Within DFT (r2SCAN), HfNi₁₀ZnGa₈ (space group I4/m) is found to have a D_calc of 9.38 g cm⁻³, a signed distance to the hull of all other phases (positive above) of 61 meV per atom, a cohesive energy of 4.23 eV/atom and a density of states at the Fermi level of 0.37 per eV per atom.
Within DFT (r2SCAN), LiZn₈Zr₉N₁₈ (space group P3m1) is found to have a D_calc of 6.02 g cm⁻³, a signed distance to the hull of all other phases (positive above) of 46 meV per atom, a cohesive energy of 5.30 eV/atom and a density of states at the Fermi level of 0.24 per eV per atom.
PaAs (space group Fm3̄m) was studied in DFT-PBEsol, where its D_calc equals 10.85 g cm⁻³ and its density of states at the Fermi level equals 1.05 per eV per atom.
Within DFT (r2SCAN), Ca₃UO₆ (space group P2₁/c) is found to have a D_calc of 5.34 g cm⁻³, a signed distance to the hull of all other phases (positive above) of 25 meV per atom and a cohesive energy of 6.27 eV/atom.
Within r2SCAN+rVV10, RbPt₂IrSe₆ (space group P6₃/mcm) is found to have a D_calc of 6.62 g cm⁻³, a signed distance to the hull of all other phases (positive above) of 0 meV per atom and a cohesive energy of 4.28 eV/atom.
TlHfO(AsO₄) (space group P2₁/c) was studied in DFT (r2SCAN), where its D_calc equals 6.79 g cm⁻³, its signed distance to the hull of all other phases (positive above) equals -14 meV per atom and its cohesive energy equals 5.42 eV/atom.
Within DFT (r2SCAN), LiAlC (space group R3̄m) is found to have a D_calc of 2.47 g cm⁻³, a signed distance to the hull of all other phases (positive above) of 6 meV per atom and a cohesive energy of 4.49 eV/atom.
Within r2SCAN+U, bixbyite-type Fe₂O₃ is found to have a D_calc of 5.07 g cm⁻³ and a signed distance to the hull of all other phases (positive above) of 39 meV per atom. When Fe2O3 (R-3c) is measured, the density is 5.12 g/cm³ (given as specific gravity).
Ag₅Hf₂F₁₃ (space group P1) was studied in r2SCAN+rVV10, where its D_calc equals 6.79 g cm⁻³, its signed distance to the hull of all other phases (positive above) equals 53 meV per atom and its cohesive energy equals 4.66 eV/atom.
WIr8Pb (space group I4/mmm) was studied in DFT (r2SCAN), where its D_calc equals 19.45 g cm⁻³, its signed distance to the hull of all other phases (positive above) equals 73 meV per atom, its cohesive energy equals 6.86 eV/atom and its density of states at the Fermi level equals 0.64 per eV per atom.
Within DFT (r2SCAN), Ti₁₆Ga₇C₈Br (space group P6̄m2) is found to have a D_calc of 5.42 g cm⁻³, a signed distance to the hull of all other phases (positive above) of 37 meV per atom, a cohesive energy of 5.75 eV/atom and a density of states at the Fermi level of 0.36 per eV per atom.
Within DFT (r2SCAN), BaSrZrNbO6 (space group P-3) is found to have a D_calc of 5.70 g cm⁻³ and a cohesive energy of 6.53 eV/atom.
Within DFT-PBEsol, HgSe (space group C2/c) is found to have a D_calc of 8.00 g cm⁻³ and a signed distance to the hull of all other phases (positive above) of 27 meV per atom. As measured, HgSe (F-43m) has a density of 8.25 g/cm³ (300 K).
Within DFT (r2SCAN), Ni₃Sb₂S₂ (space group C2/m) is found to have a D_calc of 6.61 g cm⁻³, a signed distance to the hull of all other phases (positive above) of 29 meV per atom, a cohesive energy of 3.90 eV/atom and a density of states at the Fermi level of 0.29 per eV per atom.
TaO(AsO₄) (space group Pnma) was studied in DFT (r2SCAN), where its D_calc equals 5.05 g cm⁻³, its signed distance to the hull of all other phases (positive above) equals 9 meV per atom and its cohesive energy equals 5.79 eV/atom.
AcRuO3 (space group Pnma) was studied in DFT (r2SCAN), where its D_calc equals 9.54 g cm⁻³, its signed distance to the hull of all other phases (positive above) equals 54 meV per atom, its cohesive energy equals 6.02 eV/atom and its density of states at the Fermi level equals 0.45 per eV per atom.
LiMgMnIn₁₂Al₂As₁₆ (space group Fmm2) was studied in r2SCAN+rVV10, where its D_calc equals 5.19 g cm⁻³, its signed distance to the hull of all other phases (positive above) equals 43 meV per atom, its cohesive energy equals 3.28 eV/atom and its density of states at the Fermi level equals 0.10 per eV per atom.
Within DFT (r2SCAN), KBa₃Hf₂NbO₁₀ (space group Amm2) is found to have a D_calc of 6.81 g cm⁻³, a signed distance to the hull of all other phases (positive above) of 16 meV per atom and a cohesive energy of 6.53 eV/atom.
Within DFT (r2SCAN), LaPd₅ (space group P6/mmm) is found to have a D_calc of 10.08 g cm⁻³, a signed distance to the hull of all other phases (positive above) of -36 meV per atom, a cohesive energy of 4.67 eV/atom and a density of states at the Fermi level of 0.99 per eV per atom.
Within DFT (r2SCAN), ScIr3Sn2 (space group P-6m2) is found to have a D_calc of 12.00 g cm⁻³, a cohesive energy of 5.71 eV/atom and a density of states at the Fermi level of 0.791 per eV per atom.
Within r2SCAN+rVV10, CsGaSe₂-mC64 is found to have a D_calc of 4.75 g cm⁻³, a signed distance to the hull of all other phases (positive above) of -63 meV per atom and a cohesive energy of 3.49 eV/atom.
ordered IrTe₁.₅Se₁.₅ (space group Pmn2₁) was studied in r2SCAN+rVV10, where its D_calc equals 9.03 g cm⁻³, its signed distance to the hull of all other phases (positive above) equals -6 meV per atom and its cohesive energy equals 4.14 eV/atom.
Mg₁₈Ni₈CdInSb₈Te₁₂ (space group Pm) was studied in DFT (r2SCAN), where its D_calc equals 5.56 g cm⁻³, its signed distance to the hull of all other phases (positive above) equals 58 meV per atom, its cohesive energy equals 3.15 eV/atom and its density of states at the Fermi level equals 0.22 per eV per atom.
Cd₁₄TiTe₁₆ (space group P4̄2₁m) was studied in r2SCAN+rVV10, where its D_calc equals 5.67 g cm⁻³, its signed distance to the hull of all other phases (positive above) equals 37 meV per atom and its cohesive energy equals 2.56 eV/atom.